Calculated properties

transition-state theory on ωB97M(2)//PBE0-D3(BJ) gives the gas-phase reaction ZnCl(OtBu) → ZnCl(OH) + Me2C=CH2 (remark: not checked against measurements) a log10 of the high-pressure rate constant in s⁻¹ (200 °C) of -13.3, a log10 of the high-pressure rate constant in s⁻¹ (300 °C) of -8.5 and a log10 of the high-pressure rate constant in s⁻¹ (400 °C) of -5.1.
TASK on r2SCAN geometries gives SnO2 (P42/mnm) heavily doped with Si to 1.1×10²¹ cm⁻³ (4.17% substitution of Sn) (non-SOC calculation, ordered array of neutral impurities, host at its undoped r2SCAN lattice constants) (remark: not checked against measurements) a shift of the valence band edge on doping (aligned at the host's cores) of 0.172 eV, a spectral weight kept by the valence band edge of 83 %, a share of the valence band edge on Si of 0.0 %, a shift of the conduction band edge on doping (aligned at the host's cores) of -0.040 eV, a spectral weight kept by the conduction band edge of 99 % and a share of the conduction band edge on Si of 1.2 %.
HSE06 gives the Mg(i) defect in Al7BN8 [Cm] (chemically ordered alloy, elemental reservoirs (Δμi = 0 for all species)) (remark: a lower state may be missing; the guest may have taken a host atom's site; not checked against measurements) a formation energy with Fermi level at valence band top (charge +1) of -0.31 eV and a formation energy with Fermi level at valence band top (charge 0) of 2.72 eV.
transition-state theory on rev-vdW-DF2//r2SCAN+rVV10 gives the reaction [C4H9S]* + Mo(C6H6)2 → [C4H9S]Mo(C6H6)* + C6H6 at a full inhibitor layer of butanethiol (bound by BuSH → C4H9S* + ½ H2; 5.6 per nm²), less one molecule per cell, on bare TiN(100) surface (1.78 nm² surface unit cell, gas-phase pressure of 10 Pa) (remark: not checked against measurements; a structure isn't fully relaxed; from a constrained structure, not a true saddle; other bonds change too; the reference layer relaxed to a lower form; with estimated vibrations) a log10 of the net rate per site in s⁻¹, ignoring competing reactions (150 °C) of -39.6, a log10 of the net rate per site in s⁻¹, ignoring competing reactions (250 °C) of -32.1 and a log10 of the net rate per site in s⁻¹, ignoring competing reactions (350 °C) of -27.0.
ωB97M-V//r2SCAN+rVV10 predicts that HBr adsorbed on Si(100)-(2×1) with one NH2 and one H per dimer, all NH2 on the same side of the row (not dissociated, surface concentration 0.85E14 cm-2) (remark: not checked against measurements; at best metastable, as a reacted form is lower in r2SCAN+rVV10) has an adsorption energy (negative if bound) of -0.23 eV.
ωB97X-D3(BJ) gives gaseous C2H3F⁺ (doublet, cation of: fluoroethylene) a zero-point energy of 1.185 eV, a lowest harmonic wavenumber of 407 cm-1 and a highest harmonic wavenumber of 3284 cm-1.
optB88-vdW//rev-vdW-DF2 predicts that the elementary step MoO2I2* + * → MoOI2* + O* on tetragonal MoSi2(112) with Si termination (remark: this method puts whole depositions too far uphill; the surface itself rearranges) has a reaction energy (each species adsorbed separately) of -0.66 eV.
rev-vdW-DF2//r2SCAN+rVV10 predicts that SiMe3Cl adsorbed on bare AlN(10-10) (coverage 1.08 per nm², reacted: split into SiC3H9 (on Al and N) and Cl (on Al), 1 Si-Cl bond opened) (remark: not checked against measurements; other products may be lower) has a reactive adsorption energy from the gas (negative if exothermic) of -2.62 eV.
r²SCAN predicts that a Co(Nb)-V(Nb) pair in niobium metal [Im-3m] (minimum-energy geometry along the jump path) has a local moment on the solute of 1.4 μB and a change in the total moment from the defect of 0.4 μB.
PBEsol ΔSCF on r2SCAN+rVV10 geometries gives a C atom (in C6H19HfInN3O2; bonded to 3 H and N; 4.9 Å above the adsorbate-free surface's top heavy atom; one of 5 alike) of the adsorbed product of the step In-O-H* + Hf(NMe2)4 → In-O-Hf(NMe2)3* + HNMe2 (earlier: InMe3 binds at O-H and loses Me as CH4, then H2O replaces the grafted group's Me with OH, releasing CH4 (twice)) on (101) surface of α-cristobalite SiO2 with a single-silanol density of 4.9 nm⁻² (coverage = 0.61/nm2) (remark: not checked against measurements; the product may have lower forms) a core-level C 1s binding-energy shift (relative to C bonded to 3 H and N in gaseous Hf(NMe2)4) of 0.81 eV.
LAK on r2SCAN geometries predicts that a Ga atom (bonded to 4 O; 2.34 Å from the defect) at interstitial H (charge +1; as a hydroxyl; nearest metals Ga at 2.3 Å, Zn at 2.5 Å, In at 2.6 Å, Ga at 2.8 Å and Zn at 3.4 Å) in low-density a-InGaZnO4 (ρ = 5.24 g/cm³) (remark: such values missed their lab check; a learned potential made the glass; includes a lasting rearrangement of the glass) has a quadrupole coupling C_Q of ⁷¹Ga of -12.1 MHz.
PBEsol ΔSCF on r2SCAN+rVV10 geometries gives an S atom (in F3S; bonded to 3 F, and to Ir of the surface) of reacted SF6 (split into F3S (on Ir) and 3 × F (on Ir)) on clean Ir(111) surface (coverage = 0.98/nm2) (remark: its lab check passed, but had no case like this; other products may be lower) a core-level S 2p3/2 binding energy (from the Fermi level, calibrated to one measured line) of 167.83 eV.
LDA predicts that a perovskite cell of 8 SrHfO3 units with co-substitution of 1 Hf by Sc and 1 O by F (lowest-energy config. found, stress = 0, SG P1, pseudocubic a ≤ b ≤ c) (remark: the same calculation in r2SCAN+rVV10 missed its lab check) has a soft-mode frequency along a of 133 cm-1, a soft-mode frequency along b of 203 cm-1, a soft-mode frequency along c of 218 cm-1, a soft-mode share of the ionic permittivity along a of 0.13, a soft-mode share of the ionic permittivity along b of 0.12 and a soft-mode share of the ionic permittivity along c of 0.08.
r2SCAN+rVV10 gives a 6-atom Ru cluster on Rh(111) (lowest form found, unreacted with the surface) (remark: this method missed its lab check; the slab's magnetism may be an artefact) a binding energy per atom against isolated adatoms (positive if bound) of 0.84 eV, an energy to detach one atom as an isolated adatom of 1.34 eV, an energy per atom relative to the bulk metal of 1.24 eV, a binding energy per atom against free atoms (positive if bound) of 5.43 eV, an energy to split into adsorbed clusters of 4 and 2 atoms of 1.71 eV and an energy to split into adsorbed clusters of 3 and 3 atoms of 1.93 eV.
PBE0-D3(BJ)/SMD//B3LYP-D4 gives the aqueous cleavage of the In-N bond of In(OH)2(H2O)-NH2 (a cluster model of InN) by acid hydrolysis with H3O⁺ (3 further explicit waters, etchant at 1 mol/L, hydrolysis) (remark: this method missed its lab check; the metal has fewer neighbors than in many solids, so may react far more easily than its film; the metal may hold too few waters; ωB97M-V's barriers on metals are below measured ones) a Gibbs energy barrier at 25 °C (largest rise from the reactants or any minimum reached first) of 54.7 kJ/mol and a log10 of the Eyring rate per bond in s⁻¹ (25 °C, 1 mol/L of etchant) of 3.2.
RPBE on rev-vdW-DF2 geometries predicts that one Ir atom on a perfect, vacancy-free 1H-TaS2 ML sheet (freestanding) (remark: not checked against measurements) has a barrier to pass through the sheet from its deepest site of 3.25 eV.